We ran DFT-r2SCAN on B3BeTi2 (P6/mmm, #191) and found that its heat of formation is -0.9 eV/atom.

We ran DFT-r2SCAN on Th2CN (R-3m) and found that its heat of formation is -1.1 eV/atom.

We ran r2SCAN+rVV10 on O3SeSi2 (Ima2, #46) and found that its heat of formation is -2.3 eV/atom.

When Li3NiIr5Zn (Amm2) is calculated with DFT-r2SCAN, the heat of formation is -0.1 eV/atom.

We ran DFT-r2SCAN on MgZr3 (Pm-3m, #221) and found that its heat of formation is 0.0 eV/atom.

When Co4FeHfMn2 (P4/mmm, #123) is calculated with DFT-r2SCAN, the heat of formation is -0.3 eV/atom.

We ran DFT-r2SCAN on Mn2Ni5Sb5Ti3 (Imm2, #44) and found that its heat of formation is -0.5 eV/atom.

We ran DFT-r2SCAN on Al4Be2Co (Cmcm, #63) and found that its heat of formation is 0.0 eV/atom.

When At2Zr (P6_3/mmc, #194) is calculated with r2SCAN+D4, the heat of formation is -0.7 eV/atom.

When BaSnTe2 (R-3m, #166) is calculated with DFT-r2SCAN, the heat of formation is -1.1 eV/atom.

When CaHf2O5 (P2_1/c, #14) is calculated with DFT-r2SCAN, the heat of formation is -3.7 eV/atom.

We ran DFT-r2SCAN on FeIr2Sn (P4/mmm, #123) and found that its heat of formation is 0.0 eV/atom.